Computed values

Formula & Space group & Case & Functional & Remark & Result \\
\hline
InGaZnO4 & P2/m, No. 10 & oxygen-site nitrogen paired with a zinc vacancy defect, Ga and Zn ordered in rows, charge -2, spin 1/2, on the O site with 2 Ga and 2 Zn at a mean 2.03 Å, about Cs symmetry, nucleus: Zn with 1 N at 1.95 Å and 4 O at 2.00 to 2.15 Å, 1.95 Å from the atom with the most spin & HSE06 hybrid DFT & - & quadrupole coupling eQVzz/h of ⁶⁷Zn -18.3 MHz; field-gradient asymmetry η 0.02; net spin on the atom (in its Voronoi cell) 0.002 electrons; net s spin on the atom (in its PAW sphere) -0.007 electrons; net p spin on the atom (in its PAW sphere) -0.005 electrons; net d spin on the atom (in its PAW sphere) 0.011 electrons \\
CaIrSn2 & Cmcm, No. 63 & r2SCAN cell and atomic positions, with b > c > a & r2SCAN meta-GGA & - & ballistic conductance per area (across the (001) plane) 0.367 ×10¹⁵ S/m²; ballistic conductance per area (across the (100) plane) 0.433 ×10¹⁵ S/m²; ballistic conductance per area (across the (010) plane) 0.272 ×10¹⁵ S/m²; ballistic conductance per area (across the (110) plane) 0.416 ×10¹⁵ S/m²; ballistic conductance per area (across the (101) plane) 0.424 ×10¹⁵ S/m²; ballistic conductance per area (across the (011) plane) 0.350 ×10¹⁵ S/m² \\
C54 TiSi2 & Fddd, No. 70 & titanium-site manganese paired with a titanium vacancy defect, most stable configuration on the diffusion path & r2SCAN meta-GGA & not checked against measurements & local moment on the solute 2.1 μB; change in the total moment from the defect 1.6 μB \\
the reaction CH3NC(CH3)NCH* → CH3NC(CH3)NC* + H* on Ni(111) & - & - & r2SCAN+rVV10//rev-vdW-DF2 & the same calculation in rev-vdW-DF2 missed its lab check & activation barrier from the adsorbed reactant 0.64 eV \\
monoclinic HfO2 & P21/c, No. 14 & hafnium-site tungsten, charge +2, atom: Hf with 7 O at 2.03 to 2.21 Å, 3.9 Å from the defect & r2SCAN meta-GGA & - & Bader charge of Hf (ground state) 2.67 e; change in the Bader charge of Hf (from the perfect crystal) 0.02 e \\
gas-phase dissociation MoCl3(NEtMe)⁺ → MoCl2(NEtMe) + Cl⁺ & - & - & ωB97M-V//ωB97X-D3(BJ) & not checked against measurements & dissociation energy at 0 K 8.78 eV \\
*SiH3Cl → *SiH3 + *Cl on the Co/Si-terminated CoSi(100) facet & - & - & RPBE//rev-vdW-DF2 & it probably has a faster way to split & activation barrier from the adsorbed reactant 0.38 eV; energy of the transition state relative to the gas-phase reactant -0.36 eV \\
the aqueous cleavage of the Si-H bond of Si(OH)2F-H by F⁻ & - & 3 further explicit waters, etchant at 1 mol/L, associative path & ωB97M-V/SMD//B3LYP-D4 & this method missed its lab check & electronic energy of the reactant complex relative to the separated reactants -63.9 kJ/mol; electronic energy of the first transition state relative to the separated reactants (Si-F forms) -52.2 kJ/mol; electronic energy of the first intermediate relative to the separated reactants (adduct) -80.2 kJ/mol; electronic energy of the second transition state relative to the separated reactants (Si-H breaks) 18.2 kJ/mol; electronic energy of the second intermediate relative to the separated reactants (with the bond broken and a new group on the center) 7.0 kJ/mol; electronic energy of the third transition state relative to the separated reactants (2 H transfers) 21.4 kJ/mol \\
AlN(10-10), with one NH2 on each top Al and one H on each top N & - & band of the scissor of NH2 bonded to Al (6 modes per cell) at the reacting site before the step N-H* + HfCl4 → N-HfCl3* + HCl, 0.9 nm² cell & DFT (PBEsol) & not checked against measurements & infrared intensity (per cell, field normal to the surface) 97 km/mol \\
stepped Mo(321) with one Mo atom at a depth of 4.0 Å replaced by Cl & - & - & rev-vdW-DF2 & this method missed its lab check on pure metals & substitution energy (Cl taken from gaseous HCl minus ½ H2, Mo returned to solid Mo) 3.61 eV \\
clean NiSi(010) slab (Miller indices referred to the Pnma cell with b shortest) & - & surface Ni atom (bonded to 4 Si, and to As of the adsorbate; 0.1 Å above the adsorbate-free surface's top heavy atom) beside reacted AsH3 (split into AsH (on Ni and Si) and 2 × H (on Si)), 0.89 nm⁻² coverage & r2SCAN ΔSCF on r2SCAN+rVV10 geometries & its lab check passed, but had no case like this; the thin slab distorts; the surface is metastable, as it has a lower form; other products may be lower & core-level Ni 2p3/2 binding-energy shift (relative to the substrate's own line) -0.65 eV; initial-state part of the Ni 2p3/2 shift (relative to the substrate's own line) -0.64 eV; final-state (screening) part of the Ni 2p3/2 shift (relative to the substrate's own line) -0.01 eV \\
one Y atom on suspended single-layer 1H-MoS2 with a vacancy cluster of one Mo plus three nearest-neighbour S atoms, cut from the top face & - & adsorbed state for incidence from below & r2SCAN+rVV10 & this method missed its lab check & height above the sheet's mid-plane -1.55 Å \\
W & Im-3m & jump of one solute Re atom into a neighboring W vacancy, 2.74 Å jump with fractional vector 0.5, 0.5, 0.5 & RPBE + a wind-force scattering model & the same calculation in r2SCAN missed its lab check; the calculated sign isn't robust; its sign is often wrong in transition metals & electron-wind coefficient K, the wind's effective charge times the resistivity (negative if pushed along the electron flow) (current along the jump) -22 μΩ cm \\
free pair of neutral lithium and zirconium atoms & - & lowest-energy electronic solution found, head-on encounter, energy as E_CM & scalar-relativistic PBE0 & not checked against measurements & distance of closest approach (at 1 eV) 1.867 Å; distance of closest approach (at 3 eV) 1.579 Å; distance of closest approach (at 10 eV) 1.258 Å; distance of closest approach (at 30 eV) 1.000 Å; distance of closest approach (at 100 eV) 0.719 Å; distance of closest approach (at 300 eV) 0.500 Å \\
adsorbed Ti(C2H4)Cl3 on Al-terminated Al3Ti(110) & - & - & rev-vdW-DF2 & this method missed its lab check & formation energy (against Ti(s), CH4(g), HCl(g) and H2(g)) -3.95 eV \\
fluorite-type CoSi2 & - & cobalt-site chromium & DFT (PBEsol) & not checked against measurements & lowest principal value of the elastic dipole (positive if it expands the crystal) 1.2 eV; middle principal value of the elastic dipole (positive if it expands the crystal) 8.5 eV; highest principal value of the elastic dipole (positive if it expands the crystal) 8.5 eV \\
TiRh3 & Pm-3m & r2SCAN structure & r2SCAN meta-GGA & - & ballistic conductance per area (across the (001) plane) 1.06 ×10¹⁵ S/m²; ballistic conductance per area (across the (110) plane) 1.04 ×10¹⁵ S/m²; ballistic conductance per area (across the (111) plane) 1.06 ×10¹⁵ S/m² \\
an adlayer of PF3 on Ir(111) & - & 1.03 nm² cell & rev-vdW-DF2 & - & work function (6.8 per nm²) 5.51 eV; mean Bader charge per adsorbate (6.8 per nm²) 0.12 e \\
reaction AlI* → Al* + I* on the Al/Ni-terminated NiAl(110) surface & - & - & r2SCAN+rVV10//rev-vdW-DF2 & the same calculation in rev-vdW-DF2 missed its lab check & activation barrier from the adsorbed reactant 0.80 eV; energy of the transition state relative to the gas-phase reactant -2.15 eV \\
transition state of the gas-phase oxidative addition Rh(acac)(cod) + HI → RhH(acac)(cod)I & - & singlet path; acac: acetylacetonate, cod: 1,5-cyclooctadiene & ωB97X-D3(BJ) & - & I-H distance (breaking bond) 1.91 Å; I-H Mayer bond order (breaking bond) 0.45; Rh-I distance (forming bond) 2.83 Å; Rh-I Mayer bond order (forming bond) 0.60; Rh-H distance (forming bond) 1.62 Å; Rh-H Mayer bond order (forming bond) 0.50 \\
clean InP(110) surface & - & reaction AsH2C(CH3)3(g) → AsHC(CH3)3* + H* (dissociative adsorption; AsHC(CH3)3 goes to the In atom and H to the P atom) at two top atoms that surface each other across a trough (bare In and bare P), cell area 1.47 nm² & r2SCAN+rVV10 & - & change in the cell's outward dipole (at the transition state, from the surface before the step) 0.38 e Å; change in the cell's outward dipole (with the products adsorbed, from the surface before the step) 0.13 e Å \\
YGe3 & Cmcm, No. 63 & r²SCAN meta-GGA geometry, axes labelled b, a, c from longest to shortest & r2SCAN + Boltzmann transport with a constant mean free path & this method missed its lab check; the bands' parts of the mean Hall coefficient nearly cancel, so unequal scattering could change even its sign; so anisotropic that a polycrystal's value can lie far from the mean & apparent carrier density from the size of the mean Hall coefficient at 295 K 16.8 ×10²² cm⁻³; Hall mobility at 295 K per nm of mean free path 0.229 cm²/(V s) \\
reaction cod* → cyclo[CH2CH2CHCHCH2CHCHCH]* + H* on Si-terminated PtSi(011) (axes b < a < c) & - & cod: 1,5-cyclooctadiene & rev-vdW-DF2 & this method missed its lab check & activation barrier from the adsorbed reactant 1.09 eV; energy of the transition state relative to the gas-phase reactant -0.86 eV \\
gaseous SnH(NH2)2 & - & name: diamidohydridotin & ωB97X-D3(BJ) & - & Hirshfeld charge on the Sn atom 0.40 e; Hirshfeld charge on the lone H on the central Sn -0.09 e; least positive Hirshfeld charge on one amido ligand -0.16 e; most positive Hirshfeld charge on one amido ligand -0.15 e; Hirshfeld spin population on the Sn atom 0.60; Hirshfeld spin population on the lone H on the central Sn 0.11 \\